DFT results

α-Al2O3(0001) (initially bare) after replacement of 2.9 O/nm² with 2 Cl per O, 1.37 nm² supercell | r2SCAN+rVV10 (remark: a rebuilt layer, which a real surface needn't reach) | vacuum level shift relative to the unmodified surface, referenced to the electrostatic potential deep in the slab 2.08 eV
Al(CH3CH(CH2)CH3)Cp adsorbed on Al/Cu-terminated η2-CuAl(001) (axes b < c < a) | rev-vdW-DF2 | q_Bader(ads) 0.21 e | adsorbate-induced work function change, one adsorbate per 1.48 nm² -0.43 eV | maximum harmonic vibrational wavenumber of the adsorbate 3132 cm-1
N2H4* dissociation to 2 NH2* on Rh(100) | r2SCAN+rVV10//rev-vdW-DF2 (remark: the same calculation in rev-vdW-DF2 missed its lab check) | activation barrier relative to the adsorbed reactant 0.52 eV | apparent activation energy relative to the gas-phase reactant -1.37 eV
α-quartz SiO2 (P3_221), (B_Si–Zr_Si) defect complex, minimum-energy configuration at every charge state | DFT-r2SCAN (remark: not checked against measurements) | acceptor level (1-/0) above E_v 1.32 eV | rate of change with pressure of E_T − E_V for the (0/-1) level 17 meV/GPa | pressure coefficient of the depth of the (0/-1) charge transition level below the conduction band edge 76 meV/GPa
amorphous InGaZnO_x (In/Ga/Zn molar ratio 2/3/1), In atom (bonded to 5 O at 1.98 to 2.47 Å), quenched structure 6, no defects | LAK on r2SCAN geometries (remark: such values missed their lab check, which had only other elements; a learned potential made the glass) | ¹¹⁵In C_Q -399 MHz
ceria (cerium dioxide) (#225), lead substitutional on cerium, under the most favourable growth conditions for the dopant, Δμ_Pb = -1.39 eV and Δμ_Ce = -8.97 eV relative to the elemental phases | r2SCAN with HSE06 band edges (remark: not converged with the cell's size; not checked against measurements) | defect formation energy at the valence band maximum (q = +4) -0.87 eV
F_i in a-In-Ga-Zn-O (In:Ga:Zn = 3:1:1), site where it relaxes to a fluoride ion in the -1 charge state, F coordinated to two In (2.20, 2.25 Å) and one Zn (2.26 Å), Fermi level at the CBM, referenced to ½F2 | HISS (remark: a learned potential made the glass; not checked against measurements; one site in one model) | E_f (q = -1) -3.19 eV
gas-phase reaction YCp2Br → YCp2 + Br | PBE0-D3(BJ) (remark: not checked against measurements) | ΔS of reaction at T = 298 K and p = 1 bar 127 J/(mol K)
Zr_Ru in a-Ru50Ti50, averaged over sites | PBEsol on r2SCAN geometries (remark: not checked against measurements; a learned potential made the glass) | substitution energy relative to bulk Zr and bulk Ru 0.64 eV
H-Ge(110) surface with each top Ge atom singly terminated, etch step (*Ge)(*GeH)Ge(OH)2 + HF(g) → (*Ge)GeF(OH)2 + *GeH2 (HF breaking the Ge-Ge chain bond; once the site has reacted with 1 H2O), cell area 1.36 nm² | HSE06-D3(BJ)//r2SCAN+rVV10 (remark: its k-points omit Γ, so the gap may be too wide) | computed E_g of the thin slab before reaction, surface states included 2.38 eV | vacuum-referenced highest occupied eigenvalue of the slab prior to the step -5.19 eV | E_LUMO (slab, before reaction, vs. vacuum) -2.80 eV | computed band gap of the thin slab at the transition state, including surface states 1.82 eV | computed gap between the highest occupied and lowest unoccupied levels of the thin slab with adsorbed products, including surface states 2.13 eV
substitutional Se on the site of a threefold N with three Ga neighbours, near an interface of Si3N4 on polar GaN, distance from interface 2 1.0 Å, within GaN, (000-1) N-face in contact with Si3N4 | DFT-HSE06 (remark: one site in one model; shallow levels aren't counted) | stable charge state at the VBM of GaN 2 e | stable defect charge state at E_F = E_C of GaN 0.00 e
the reaction AlH3(N(CH3)3)* → AlH3* + N(CH3)3* on Mo(110) precovered with 14.3 Al per nm², 1.12 nm² cell | r2SCAN+rVV10//rev-vdW-DF2 (remark: the same calculation in rev-vdW-DF2 missed its lab check on clean surfaces' barriers; the clean surface was searched harder than the layer) | ΔΔE_TS (covered − clean, each vs. gas phase) 1.23 eV
short-circuited Al(111)/Hf0.5Zr0.5O2(001)/Al(111) capacitor with a polar Pca2_1 film, ferroelectric: ordered alloy, 8 cation layers, single domain, electrodes: FCC Al strained to the ferroelectric, interfaces: abrupt, polarization reference: cubic fluorite | r2SCAN+rVV10 (remark: this method missed its lab check; the electrode is strained by up to 6.9%; includes any change in the interface's bonding) | n-type SBH difference between polarization states (away from minus toward the electrode) -0.19 eV | effective screening length λ_eff -0.014 angstrom
the reaction Ru(dmbd)(CO)3* → Ru(CO)3* + dmbd* on Ru(0001) precovered with 7.5 NH per nm², 1.59 nm² cell, dmbd: 2,3-dimethylbutadiene | r2SCAN+rVV10//rev-vdW-DF2 (remark: the same calculation in rev-vdW-DF2 missed its lab check on clean surfaces' barriers; the layer has a lower arrangement that the search missed; a lower path may have been missed; only an estimate, as no saddle converged) | apparent activation energy relative to the gas-phase reactant -2.18 eV
β-Ga2O3, (C_O–Mg_Ga) defect complex, charge +2, spin 1/2, on the O site with 3 Ga at a mean 1.91 Å and the Ga site with 6 O at a mean 2.00 Å, about C1 symmetry, nucleus: O with 1 C at 1.37 Å and 2 Ga at 1.94 to 2.19 Å, 1.37 Å from the atom with the most spin | r2SCAN on HSE06 geometries (remark: in a test radical the isotropic part was over 25% off the all-electron value) | isotropic hyperfine interaction with the oxygen-17 nucleus -18.5 MHz | anisotropic ¹⁷O hyperfine coupling constant b (A∥ = a + 2b) -14.1 MHz
a 5-atom Mn cluster on bare GaAs(110), lowest form found, unreacted with the surface | r2SCAN+rVV10 (remark: this method missed its lab check; an atom lies within the surface; may include a change of the surface itself; includes a change of depth between the clusters; a larger cell may hold a lower, longer shape; rests on an intact structure that is metastable against reacting with the surface; the flat form isn't level) | detachment energy of one atom to an isolated adatom 0.30 eV